DFT results

With DFT (PBEsol), we obtain for cubic NiAl intermetallic in Pm-3m (constant hydrostatic P = −2 GPa, tension ∥ [100], other σij relaxed, σ and ε referenced to the state under P alone) (remark: not checked against measurements; in r2SCAN an instability sets in before the peak) a theoretical tensile strength, taken at the first true-stress peak of 40.2 GPa and an engineering tensile strain at peak stress of 57.5 %. Calculations on the Σ35 (513)[11-2] symmetric tilt grain boundary in fcc Cu (pulled along its normal at 0 K with the lateral lattice held, 40-site bicrystal 4.4 Å across at its narrowest with boundaries 12 Å apart, 450 eV cutoff) with DFT (PBEsol) (remark: not checked against measurements; a rearranged structure's, as its atoms slid first; usually a few % past an instability) yield an ideal tensile strength (maximum normal stress) of 19.8 GPa. With RPBE, we obtain for an ordered substitutional alloy with Ag occupying 1/16 of the W sites in W in Im-3m (charge-neutral W15Ag cell with Pm-3m symmetry, uniaxial tensile loading along [100], all other stress components relaxed to zero) (remark: not checked against measurements; earlier instabilities weren't tested) a theoretical tensile strength, taken at the first true-stress peak of 20.0 GPa, an engineering tensile strain at peak stress of 15 % and a relative change in theoretical tensile strength σth vs. the pure host of -27.1 %. Calculations on an ordered substitutional alloy with N occupying 1/16 of the Si sites in Si in Fd-3m (cell formula Si15N, SG R3m, charge 0, tensile axis [111], other σij = 0) with DFT (PBEsol) (remark: not checked against measurements; the cell distorts with no load, and only one orientation of that was followed; earlier instabilities weren't tested) yield a theoretical tensile strength, taken at the first true-stress peak of 16.5 GPa, an engineering tensile strain at peak stress of 18.7 % and a relative change in theoretical tensile strength σth vs. the pure host of -18.2 %. With DFT (PBEsol), we obtain for cubic CdTe (cadmium telluride) in F-43m (tensile loading in the [221] direction, uniaxial stress state) (remark: the same calculation in r2SCAN missed its lab check) a theoretical tensile strength, taken at the first true-stress peak of 5.83 GPa.